Computed values

| crystal | system | functional | remark | mean H-C ICOHP for added hydrogen bonded to 1 C [eV] | ⟨ICOBI⟩(H–C), added H, CN_C = 1 |
|---|---|---|---|---|---|
| diamond(100)-(2×1), with one H on each dimer atom, after adsorbing 4.0 HF per nm² | 1.01 nm² cell | r2SCAN+rVV10 | a rebuilt layer, which a real surface needn't reach; from a provisional projection | -9.28 | 0.90 |